Calculated properties

An In atom (bonded to 6 O; 2.78 Å from the defect) at interstitial H (charge +1; as a hydroxyl; nearest metals In at 2.6 Å, Zn at 2.7 Å, In at 2.8 Å, In at 2.8 Å and Ga at 2.9 Å) in amorphous 5:1:6 indium-gallium-zinc oxide was studied in r2SCAN meta-GGA (remark: not checked against measurements; a learned potential made the glass; without the cell's charged background, about 0.2 eV higher per unit of positive charge; with the core hole its sign may differ), where its initial-state indium 1s core-electron binding energy minus its mean value in the film without defects equals -0.06 eV and its initial-state contribution to the In 1s binding energy shift, referenced to the same atom with no defect present equals 0.08 eV.
An In atom (bonded to 5 O and 1 H; to 6 O without the defect; 1.90 Å from the defect) at an O vacancy holding one H (charge +1; as H on metal; the missing O was bonded to 2 In and 1 Zn; nearest metals Zn at 1.9 Å, In at 2.2 Å, In at 2.6 Å, Zn at 2.7 Å and In at 3.3 Å) in In-Zn-O in the amorphous phase (In:Zn at. ratio 5:1) was studied in r2SCAN meta-GGA (remark: not checked against measurements; a learned potential made the glass; includes a lasting rearrangement of the glass; without the cell's charged background, about 0.2 eV higher per unit of positive charge; with the core hole its sign may differ), where its initial-state indium 1s core-electron binding energy minus its mean value in the film without defects equals 0.08 eV and its initial-state contribution to the In 1s binding energy shift, referenced to the same atom with no defect present equals 0.01 eV.
Within r2SCAN meta-GGA, an In atom (bonded to 5 O and 1 H; to 6 O without the defect; 2.07 Å from the defect) at interstitial H (charge -1; as H on metal; nearest metals Ga at 1.6 Å, In at 2.1 Å, In at 2.6 Å, In at 3.2 Å and In at 3.5 Å) in In-Ga-O in the amorphous phase (In:Ga at. ratio 2:1) (remark: not checked against measurements; a learned potential made the glass; usually not the lowest form at this charge; without the cell's charged background, about 0.2 eV higher per unit of positive charge; with the core hole its sign may differ) is found to have an initial-state indium 1s core-electron binding energy minus its mean value in the film without defects of 0.24 eV and an initial-state contribution to the In 1s binding energy shift, referenced to the same atom with no defect present of -0.26 eV.
Within r2SCAN meta-GGA, an In atom (bonded to 6 O; 2.78 Å from the defect) at interstitial H (charge -1; as a hydroxyl; nearest metals In at 2.6 Å, In at 2.7 Å, In at 2.8 Å, In at 3.5 Å and In at 3.6 Å) in amorphous In2O3 (remark: not checked against measurements; a learned potential made the glass; the structure isn't a minimum in HSE06; it may ionize in a larger cell; metals trap two of the electrons, and in HSE06 such forms are almost never as stable as charge +1; includes a lasting rearrangement of the glass; without the cell's charged background, about 0.2 eV higher per unit of positive charge; with the core hole its sign may differ) is found to have an initial-state indium 1s core-electron binding energy minus its mean value in the film without defects of 0.11 eV and an initial-state contribution to the In 1s binding energy shift, referenced to the same atom with no defect present of 0.51 eV.
An In atom (bonded to 5 O; to 4 O without the defect; 3.40 Å from the defect) at an O vacancy holding one H (charge +1; as H on metal; the missing O was bonded to 2 In, 1 Ga and 1 Zn; nearest metals Ga at 1.8 Å, Zn at 2.1 Å, In at 2.2 Å, In at 2.5 Å and In at 3.4 Å) in amorphous 3:2:1 indium-gallium-zinc oxide was studied in r2SCAN meta-GGA (remark: not checked against measurements; a learned potential made the glass; without the cell's charged background, about 0.2 eV higher per unit of positive charge; with the core hole its sign may differ), where its initial-state indium 1s core-electron binding energy minus its mean value in the film without defects equals 0.47 eV and its initial-state contribution to the In 1s binding energy shift, referenced to the same atom with no defect present equals 0.23 eV.
An In atom (bonded to 6 O; 3.99 Å from the defect) at an O vacancy (charge 0; the missing O was bonded to 1 In and 3 Zn; nearest metals Zn at 1.9 Å, In at 2.2 Å, Zn at 2.3 Å, Zn at 2.3 Å and In at 3.3 Å) in In-Zn-O in the amorphous phase (In:Zn at. ratio 2:1) was studied in r2SCAN meta-GGA (remark: not checked against measurements; a learned potential made the glass; includes a lasting rearrangement of the glass; with the core hole its sign may differ), where its initial-state indium 1s core-electron binding energy minus its mean value in the film without defects equals 0.07 eV and its initial-state contribution to the In 1s binding energy shift, referenced to the same atom with no defect present equals 0.06 eV.
An In atom (bonded to 4 O; 3.87 Å from the defect) at an O vacancy with one H 4.0 Å away (charge -1; as H on metal; the missing O was bonded to 2 In and 1 Ga; the metals nearest to the vacant site are Zn at 1.7 Å, In at 2.0 Å, In at 2.5 Å, Zn at 3.0 Å and Ga at 3.5 Å) in a-InGaZnO4 obtained at a quenching rate of 270 K ps⁻¹ was studied in r2SCAN meta-GGA (remark: not checked against measurements; a learned potential made the glass; it may ionize in a larger cell; metals trap two of the electrons, and in HSE06 such forms are almost never as stable as charge +1; without the cell's charged background, about 0.2 eV higher per unit of positive charge; with the core hole its sign may differ), where its initial-state indium 1s core-electron binding energy minus its mean value in the film without defects equals 0.11 eV and its initial-state contribution to the In 1s binding energy shift, referenced to the same atom with no defect present equals -0.10 eV.
An In atom (with a share of the trapped electrons; neighbours O at 2.11, 2.12 and 2.12 Å; nearest metal In at 2.70 Å; 3.25 Å from the defect) at interstitial H (charge -1; as a hydroxyl; nearest metals Ga at 2.4 Å, Ga at 2.5 Å, In at 2.6 Å, Ga at 2.8 Å and In at 3.2 Å) in amorphous 2:3:1 indium-gallium-zinc oxide was studied in r2SCAN meta-GGA (remark: not checked against measurements; a learned potential made the glass; the structure isn't a minimum in HSE06; metals trap two of the electrons, and in HSE06 such forms are almost never as stable as charge +1; without the cell's charged background, about 0.2 eV higher per unit of positive charge; with the core hole its sign may differ), where its initial-state indium 1s core-electron binding energy minus its mean value in the film without defects equals 0.28 eV and its initial-state contribution to the In 1s binding energy shift, referenced to the same atom with no defect present equals -0.14 eV.
Within r2SCAN meta-GGA, an In atom (bonded to 5 O and 1 H; to 6 O without the defect; 1.99 Å from the defect) at an O vacancy holding two H (charge +2; as one H on metal and a hydroxyl; the missing O was bonded to 2 In and 2 Zn; nearest metals In at 2.1 Å, In at 2.2 Å, Zn at 2.6 Å, Zn at 3.1 Å and Zn at 3.2 Å) in amorphous 2:1:3 indium-gallium-zinc oxide (remark: not checked against measurements; a learned potential made the glass; without the cell's charged background, about 0.2 eV higher per unit of positive charge; with the core hole its sign may differ) is found to have an initial-state indium 1s core-electron binding energy minus its mean value in the film without defects of 0.01 eV and an initial-state contribution to the In 1s binding energy shift, referenced to the same atom with no defect present of 0.37 eV.